BiLiF4 [R-3m]
functional: r²SCAN+D3(BJ)
remark: doubtful
electron effective mass: 1.37 electron masses